Simulation summary

| Formula | Functional | Energy from the start [eV] |
|---|---|---|
| Si: the Si(001) surface with 1 B, 1 Cl and 2 H added, structure e7a2f8 | r2SCAN meta-GGA | -0.37 |
| HfO2: monoclinic HfO2 with 1 Ag, 1 C, 1 O and 1 H added, in charge state +2, structure 80fbe0 | PBEsol | -0.01 |
| SiO2: α-quartz with 3 C added, structure 59b8ef | r2SCAN meta-GGA | -6.58 |
| GaN: GaN with 4 H added, structure 56cb5c | PBEsol | -3.20 |
| Al2O3: α-Al2O3 with 1 C, 1 Mg and 2 H added, and 2 Al removed, in charge state +2, structure 45a625 | PBEsol | -0.29 |